CsRbH2Cl4 (space group I422), at 1.5 GPa by r2SCAN meta-GGA -> electron band mass 0.44 m0